NbPt3Al2(101) surface (P4/mmm, No. 123), t_film = 10.9 Å by r2SCAN → electronic DOS in a window of about ±0.2 eV centered on the Fermi energy 0.407 states/eV per atom
Ga4SiO8 (C2/m, No. 12) by BEEF-vdW (remark: doubtful: it includes the strain energy of another functional's geometry) → formation enthalpy -2.00 eV atom⁻¹
YbFe4Ge2 (P42/mnm, No. 136) by r2SCAN (remark: 4f moments left out) → electronic DOS in a window of about ±0.4 eV centered on the Fermi energy 0.708 states/eV per atom, DOS spin polarization near EF -22.92 %, largest atomic spin magnetic moment 2.315 μB
Y2RhZn6 (P-3m1), (11-20) surface, 11.1 Å film by SevenNet-0 (machine-learned potential) → surface energy σ 1.03 J/m²
2H-BaNiO3, germanium substituting for oxygen, 1/18 substitution by PBEsol → substitution energy E_sub 2.70 eV
RbKAg2Cl6 (P-1, No. 2) by SevenNet-l3i5 (machine-learned potential) (remark: doubtful: it relaxed to a cell whose proportions differ from the given one's by over 8%) → volume 33.5 A^3/atom
Fe5Ge3 (C2/c), Mo substituting for Fe (site 1 of 3), 1 in 20 by PET-OMat-S (machine-learned potential) → substitution energy E_sub 0.72 eV
InNiO3(001) surface (Pnma, No. 62), t_film = 5.1 Å by PBEsol → surface energy σ 1.20 J/m²
Ni2Cu7 (P-31m, No. 162) by PBEsol → compression modulus 183 GPa
MoAl2 (Cmcm) by LDA → electronic DOS in a window of about ±0.2 eV centered on the Fermi energy 0.305 states/eV per atom
TaMo6 (R-3), Nb substituting for Ta, 1 in 5 by r2SCAN → electronic DOS in a window of about ±0.4 eV centered on the Fermi energy 0.517 states/eV per atom
G-phase Ti6Ni7Al16, germanium substituting for aluminum (12-fold site), 1/16 substitution by MACE-MPA-0 (machine-learned potential) → substitution energy E_sub 0.24 eV
InCr3VTe8 (R3m, No. 160), neutral chromium-on-tellurium antisite (next to 3 Cr and 1 In), relative to the pure elements, supercell of 26 atoms by PBEsol → ΔEf 3.50 eV
CdIn5Al2Sb8 (C2), close pair by MS1 (remark: doubtful: it includes the strain energy of another functional's geometry) → pair binding energy (negative = bound) 0.067 eV
ZrAu2 (I4/mmm), (100) surface, 3.5 Å film by r2SCAN+SOC → surface energy σ 1.76 J/m²
Ru5Ir4 (I4/mmm, No. 139) by HSE06 → theoretical band-gap energy 0.00 eV
SnHgMg2S3Te (Imm2, No. 44) by PBEsol → electronic DOS in a window of about ±0.4 eV centered on the Fermi energy 0.145 states/eV per atom
MoWVSnS8 (Cm, No. 8) by rVV10 → volume 19.6 A^3/atom
BaSrGeS4 (P21/m, No. 11) by N12 → formation enthalpy -1.39 eV atom⁻¹
Rb2TiCl4Br2 (I4/mmm), (100) surface, 10.7 Å film by r2SCAN+D3(BJ) → surface energy σ 0.20 J/m²
Ti2V2C3N(11-20) surface (R-3m, No. 166), t_film = 4.4 Å by HSE06 (remark: doubtful: it includes the strain energy of another functional's geometry) → surface energy σ 3.54 J/m²
RbSbF3Br (P-1), (010) surface, 13.6 Å film by HSE06 → electron affinity (EA) 1.67 eV
HfTi2Al4(101) surface (I4/mmm, No. 139), t_film = 16.6 Å by PBEsol → surface energy σ 1.91 J/m²
Pt2AuTe3(0001) surface (P-3m1, No. 164), t_film = 5.1 Å by r2SCAN → surface energy σ 0.25 J/m²